Relaxed structures from a DFT study of Si on Al's site next to interstitial H in LaAlO3 (R-3c)

They can include metastable forms, forms that only their symmetry keeps from distorting, and reference structures, such as a clean host or a free molecule. Many lattices were held, and may come from another functional. Learned potentials proposed many of the starting structures, and made any amorphous part.

A supercell with the defect (15 Al, 1 H, 16 La, 48 O and 1 Si atoms), relaxed in r2SCAN:
81
Lattice="0 -6.1994 8.7408 -5.3688 3.0997 8.7408 -5.3688 -3.0997 -8.7408" pbc="T T T"
La -5.387 -3.138 -5.413
Al -8.04 -1.553 -4.36
O -5.261 -4.617 -3.334
O -4.081 -2.193 -3.275
O -6.776 -2.368 -3.194
Al -5.353 -3.099 -2.169
O -3.929 -3.823 -1.152
La -5.363 -6.202 -1.086
O -6.625 -4.007 -1.077
La -8.046 -1.551 -1.085
La -2.665 -1.539 -1.09
O -5.438 -1.6 -1.002
Al -5.367 -9.29 0.001
Al -8.041 -4.654 0.016
Al -5.348 -0.005 0.007
O -5.411 -7.603 0.902
O -2.591 -3.032 1.015
O -4.099 -5.266 1.109
La -5.345 -3.108 1.098
O -7.935 -3.017 1.091
O -9.382 -0.991 1.137
O -1.388 -0.632 1.111
O -6.801 -5.417 1.193
O -4.1 -0.805 1.176
O -6.822 -0.709 1.163
H -4.061 -8.48 2.197
Al -5.362 -6.187 2.194
Si -8.031 -1.576 2.196
Al -2.673 -1.551 2.191
O -9.237 -2.452 3.235
O -6.669 -2.297 3.164
O -1.237 -2.311 3.209
O -6.626 -7.103 3.277
O -3.93 -6.76 3.334
La -8.032 -4.679 3.292
La -2.676 -4.652 3.296
O -3.949 -2.466 3.275
La -5.355 0.003 3.292
O -5.479 -4.668 3.355
O -8.019 -0.206 3.385
O -2.751 -0.066 3.37
Al -2.674 -7.732 4.388
Al -10.729 -3.116 4.388
Al -5.36 -3.105 4.381
O -7.955 -6.15 5.4
O -2.565 -6.153 5.429
O -5.28 -1.496 5.38
La -5.345 -6.199 5.451
O -9.458 -3.92 5.526
O -4.095 -3.915 5.543
O -6.773 -3.727 5.489
O -1.415 -3.725 5.48
La -8.039 -1.551 5.495
La -2.675 -1.548 5.475
O -6.786 0.734 5.549
O -4.095 0.917 5.481
Al -8.044 -4.655 6.565
Al -2.669 -4.656 6.567
Al -5.359 -0.001 6.566
O -6.634 -5.406 7.61
O -1.26 -5.418 7.561
O -3.922 -0.731 7.596
O -9.315 -5.584 7.652
O -3.944 -5.561 7.654
O -2.748 -3.158 7.739
O -8.133 -3.146 7.721
La -5.358 -3.122 7.666
O -6.608 -0.937 7.651
O -5.446 1.492 7.736
Al -8.044 -1.544 8.751
La -8.039 -4.613 9.824
O -5.3 -4.614 9.777
La -2.647 -4.641 9.841
O -4.101 -2.183 9.841
La -5.372 -0.011 9.834
O -6.781 -2.346 9.927
Al -5.359 -3.105 10.94
O -3.934 -3.851 11.95
O -6.622 -4.031 12.038
O -5.418 -1.606 12.11
La -5.365 -3.102 14.22

A supercell with the defect (31 Al, 1 H, 32 La, 96 O and 1 Si atoms), relaxed in PBEsol:
161
Lattice="0 0 -13.1112 0 -12.3987 4.3704 -10.7376 6.1994 4.3704" pbc="T T T"
O -1.451 -0.561 -11.988
O -1.249 -2.209 -9.873
O -1.219 -7.171 -9.838
O -0.137 -4.688 -9.791
O -2.846 -0.058 -9.75
La -0.009 -0.009 -9.838
Al -2.681 -7.751 -8.739
Al 0 -3.096 -8.744
Al -2.697 1.542 -8.743
O -5.274 -1.492 -7.783
La -0.006 -6.177 -7.658
O -2.531 -6.144 -7.726
La -2.694 -1.549 -7.661
O -1.452 -8.618 -7.571
O -4.127 -8.34 -7.625
La -5.36 -6.204 -7.644
O -4.133 -3.958 -7.567
O -6.807 -3.689 -7.645
O -1.446 -3.684 -7.643
La -8.048 -1.561 -7.596
O -6.833 0.717 -7.575
O -1.449 0.676 -7.59
O -4.134 0.97 -7.627
O -7.834 3.134 -7.64
La -5.383 3.094 -7.638
O -9.505 5.316 -7.625
Al 0.001 -9.295 -6.551
Al -2.682 -4.651 -6.554
Al -5.384 0.006 -6.567
O -1.249 -10.271 -5.481
O -3.955 -9.993 -5.516
La -2.684 -7.768 -5.456
La -8.029 -7.684 -5.456
O -3.916 -5.64 -5.479
O -6.595 -5.316 -5.523
O -1.225 -5.323 -5.516
La -5.357 -3.113 -5.463
La -0.003 -3.094 -5.45
O -6.595 -0.979 -5.47
O -1.244 -0.969 -5.478
O -3.925 -0.687 -5.548
O -9.273 -0.648 -5.54
La -2.679 1.537 -5.467
La -8.045 1.564 -5.496
O -9.293 3.695 -5.468
O -5.521 -7.818 -5.372
O -2.846 -3.159 -5.391
O -8.208 -3.147 -5.383
O -5.526 1.501 -5.381
O -0.123 -7.806 -5.345
Al -5.358 -6.199 -4.364
Al -2.69 -1.553 -4.378
Al -8.053 -1.541 -4.369
O -2.531 -9.245 -3.366
O -5.204 -4.592 -3.358
La -0.004 -9.308 -3.278
O -6.808 -6.759 -3.254
O -1.412 -6.783 -3.257
O -10.569 -4.592 -3.338
La -8.062 -4.638 -3.278
La -2.671 -4.64 -3.273
O -9.513 -2.106 -3.271
O -4.146 -2.116 -3.276
La -5.378 0.016 -3.285
O -2.529 0.047 -3.341
O -7.892 0.052 -3.349
O -6.812 2.523 -3.253
O -10.579 4.701 -3.345
La -8.06 4.652 -3.28
O -4.123 -7.071 -3.212
O -1.465 -2.453 -3.249
O -6.834 -2.431 -3.208
O -9.511 2.213 -3.219
O -4.138 2.221 -3.216
Al -2.677 -7.758 -2.188
Al -8.049 -7.744 -2.182
Al -5.371 -3.101 -2.194
Al -0.013 -3.039 -2.163
Al -8.059 1.549 -2.192
Al -10.736 6.199 -2.185
O -1.217 -8.462 -1.178
O -9.279 -3.771 -1.163
O -3.916 -3.782 -1.169
O -3.912 -8.729 -1.104
O -6.593 -8.392 -1.121
La -5.353 -6.211 -1.097
La -0.019 -6.22 -1.086
O -6.605 -4.07 -1.092
O -1.243 -4.048 -1.098
La -8.051 -1.555 -1.112
La -2.708 -1.548 -1.104
O -0.315 -1.459 -1.117
O -9.29 0.566 -1.089
O -3.937 0.588 -1.104
O -6.622 0.851 -1.135
La -5.368 3.095 -1.09
O -0.152 -10.903 -1.023
O -2.824 -6.258 -1.024
O -8.22 -6.244 -1.027
O -5.526 -1.603 -1.023
O -8.226 3.056 -1.039
Al -5.365 -9.295 0.007
Al 0.001 -9.313 -0.005
Al -8.06 -4.655 -0.008
Al -2.676 -4.649 -0.004
Al -10.726 0.015 0.016
Al -5.368 -0.013 0
Al -8.058 4.651 -0.002
O -5.201 -7.695 1.022
O -7.951 -2.982 0.998
O -2.546 -3.045 1.024
La -8.044 1.57 1.046
O -5.247 1.579 1.026
La -0.015 -12.384 1.103
O -1.453 -9.879 1.096
La -2.685 -7.746 1.098
O -9.496 -5.219 1.101
O -4.126 -5.237 1.093
La -5.339 -3.115 1.053
La -0.014 -3.06 1.077
O -6.84 -0.677 1.143
O -10.563 1.615 1.051
La -2.703 1.559 1.094
O -6.802 3.792 1.129
O -9.512 4.088 1.091
O -6.818 -5.493 1.165
O -1.463 -5.534 1.161
O -4.141 -0.872 1.152
O -9.398 -0.882 1.264
Al -2.691 -10.836 2.19
Al -5.356 -6.211 2.188
Si -8.004 -1.638 2.193
Al -2.695 -1.545 2.191
Al -5.39 3.093 2.186
H -9.007 1.032 2.824
O -6.602 -2.472 3.031
O -6.614 -7.18 3.246
O -9.288 -6.873 3.213
O -3.901 -6.893 3.207
O -9.229 -2.564 3.188
O -6.69 2.111 3.22
O -1.257 -11.432 3.255
O -2.86 -9.334 3.348
La -8.019 -4.698 3.287
La -2.679 -4.661 3.27
O -3.93 -2.535 3.265
La -5.405 -0.02 3.287
O -5.463 -4.775 3.401
O -7.855 -0.466 3.469
O -9.384 2.879 3.475
Al -8.114 1.61 4.327
Al -0.026 -12.369 4.361
Al -5.363 -3.14 4.354
O -7.892 -6.145 5.39
O -10.587 -1.516 5.376
O -9.513 0.945 5.381
O -9.493 -3.963 5.505
Al -10.734 0.002 6.536
Al -8.051 -4.64 6.55
O -9.307 -5.582 7.627
La -10.734 -3.104 7.648

A supercell with the defect (31 Al, 1 H, 32 La, 96 O and 1 Si atoms), relaxed in RPBE:
161
Lattice="0 0 -13.1112 0 -12.3987 4.3704 -10.7376 6.1994 4.3704" pbc="T T T"
O -1.445 -0.571 -11.988
Al -2.694 -1.545 -10.92
O -1.256 -2.221 -9.871
O -0.125 -4.687 -9.795
O -2.834 -0.056 -9.752
La -0.009 -0.008 -9.839
Al -2.681 -7.751 -8.739
Al 0 -3.096 -8.744
Al -2.696 1.543 -8.742
O -5.28 -1.496 -7.776
La -0.005 -6.179 -7.657
O -2.539 -6.148 -7.72
La -2.692 -1.55 -7.658
O -1.444 -8.611 -7.576
O -4.121 -8.35 -7.624
La -5.36 -6.206 -7.644
O -4.125 -3.951 -7.571
O -6.802 -3.698 -7.645
O -1.439 -3.696 -7.643
La -8.047 -1.563 -7.599
O -6.825 0.722 -7.579
O -1.441 0.686 -7.592
O -4.127 0.958 -7.627
O -7.842 3.131 -7.64
La -5.384 3.092 -7.638
O -9.499 5.321 -7.627
Al -2.682 -4.651 -6.553
Al -5.383 0.005 -6.567
O -1.255 -10.26 -5.481
O -3.964 -10.003 -5.512
La -2.685 -7.766 -5.457
La -8.029 -7.686 -5.455
O -3.922 -5.63 -5.479
O -6.601 -5.322 -5.52
O -1.233 -5.331 -5.512
La -10.735 -3.101 -5.463
La -5.358 -3.111 -5.463
La -0.003 -3.093 -5.451
O -6.601 -0.968 -5.469
O -1.25 -0.96 -5.478
O -9.279 -0.657 -5.539
O -3.931 -0.693 -5.543
La -2.681 1.539 -5.465
La -8.046 1.563 -5.497
O -9.299 3.705 -5.468
O -5.513 -7.817 -5.375
O -0.114 -7.803 -5.351
O -2.838 -3.156 -5.395
O -8.198 -3.146 -5.385
O -5.516 1.503 -5.385
Al -5.359 -6.199 -4.364
Al -2.69 -1.553 -4.377
Al -8.053 -1.542 -4.369
O -2.542 -9.247 -3.363
O -5.214 -4.593 -3.354
La -0.006 -9.309 -3.279
O -6.802 -6.768 -3.253
O -1.407 -6.794 -3.258
O -10.577 -4.595 -3.333
La -8.06 -4.639 -3.277
La -2.671 -4.642 -3.273
O -1.46 -2.447 -3.252
O -9.507 -2.116 -3.272
O -4.141 -2.124 -3.275
La -5.378 0.014 -3.285
O -2.536 0.045 -3.337
O -7.904 0.051 -3.347
O -6.806 2.512 -3.253
La -8.058 4.65 -3.28
O -10.59 4.7 -3.344
O -4.115 -7.063 -3.216
O -6.827 -2.423 -3.21
O -9.504 2.222 -3.221
O -4.13 2.228 -3.22
Al -2.677 -7.758 -2.188
Al -8.049 -7.745 -2.183
Al -10.736 -3.096 -2.181
Al -5.371 -3.101 -2.192
Al -0.014 -3.039 -2.163
Al -8.059 1.549 -2.191
Al -10.736 6.199 -2.185
O -1.225 -8.468 -1.174
O -9.287 -3.777 -1.156
O -3.922 -3.789 -1.165
O -3.918 -8.718 -1.104
O -6.6 -8.398 -1.117
La -5.355 -6.209 -1.096
La -0.015 -6.219 -1.089
O -6.612 -4.06 -1.092
O -1.247 -4.039 -1.098
La -8.052 -1.553 -1.111
La -2.708 -1.546 -1.103
O -0.306 -1.458 -1.118
O -9.297 0.576 -1.089
O -3.943 0.598 -1.104
O -6.628 0.843 -1.133
La -5.369 3.095 -1.09
O -0.14 -10.9 -1.025
O -2.815 -6.255 -1.027
O -8.212 -6.242 -1.03
O -5.517 -1.602 -1.023
O -8.215 3.057 -1.04
Al -5.365 -9.295 0.006
Al 0 -9.312 -0.004
Al -8.06 -4.655 -0.008
Al -2.675 -4.649 -0.004
Al -10.727 0.014 0.016
Al -5.368 -0.012 0.001
Al -8.059 4.65 -0.002
O -5.211 -7.697 1.026
O -7.957 -2.986 1.005
O -2.556 -3.047 1.027
O -5.254 1.578 1.028
La -0.013 -12.385 1.102
O -1.446 -9.888 1.097
La -2.684 -7.746 1.098
O -9.489 -5.229 1.102
O -4.121 -5.247 1.094
La -5.339 -3.117 1.057
La -0.015 -3.062 1.08
O -6.835 -0.683 1.144
O -10.574 1.611 1.055
La -8.049 1.569 1.055
La -2.701 1.558 1.094
O -6.796 3.8 1.129
O -9.508 4.077 1.091
O -6.811 -5.487 1.162
O -1.456 -5.525 1.159
O -4.134 -0.863 1.151
O -9.393 -0.876 1.257
Al -2.691 -10.836 2.19
Al -5.356 -6.21 2.188
Si -8.005 -1.633 2.194
Al -5.39 3.092 2.186
H -9.016 1.032 2.817
O -6.61 -2.469 3.042
O -6.62 -7.169 3.248
O -9.295 -6.881 3.215
O -3.909 -6.898 3.213
O -9.236 -2.548 3.192
O -6.695 2.118 3.22
O -1.264 -11.439 3.26
O -2.852 -9.332 3.345
O -1.225 -7.161 3.273
La -8.024 -4.696 3.286
La -2.679 -4.66 3.272
O -3.937 -2.523 3.265
La -5.396 -0.017 3.288
O -5.455 -4.768 3.395
O -7.857 -0.45 3.466
O -9.385 2.87 3.471
Al -8.115 1.601 4.32
Al -0.025 -12.369 4.362
Al -5.363 -3.138 4.356
O -7.903 -6.147 5.393
O -10.596 -1.517 5.38
O -9.506 0.935 5.379
O -9.486 -3.955 5.502
Al -10.734 0.002 6.535
Al -8.051 -4.641 6.551
O -9.313 -5.574 7.627
